DFT results

formula  space group  method  remark  result
ditantalum carbide  Pnma  DFT-r2SCAN  metallic, and in good metals electrons carry most of the heat  B/G 1.72; longitudinal sound velocity 5.69 km s⁻¹; sound velocity v<sub>T</sub> (shear mode) 3.26 km s⁻¹; mean sound velocity v<sub>m</sub> 3.62 km s⁻¹; Debye temperature θ<sub>D</sub> 449 K; theoretical minimum κ<sub>L</sub> 1.2 W/(m·K)
strontium palladium germanide Sr<sub>2</sub>Pd<sub>2</sub>Ge<sub>3</sub>  Cmcm  DFT-r2SCAN  -  wavelength of the reflectance dip 610 nm; minimum reflectance of the dip 38 %
yttrium scandium silicide Y<sub>2</sub>ScSi<sub>2</sub>  P4/mbm  DFT-r2SCAN  -  volume-specific absorption cross-section σ<sub>abs</sub>/V of a small sphere in H₂O (400–700 nm) 15 μm²/μm³; volume-specific absorption cross-section σ<sub>abs</sub>/V of a small sphere in H₂O (700–1350 nm) 5.1 μm²/μm³
Cu<sub>2</sub>MnGeTe<sub>4</sub>  I-42m  r²SCAN+rVV10  -  number of electrons in occupied 3d states per Cu atom 9.8; mean energy of the filled copper 3d states measured from the valence band edge -2.43 eV; number of electrons in occupied 3d states per Mn atom 5.4; mean energy of the filled manganese 3d states measured from the valence band edge -3.64 eV; number of electrons in occupied 4s states per Ge atom 1.5; mean energy of the filled germanium 4s states measured from the valence band edge -9.68 eV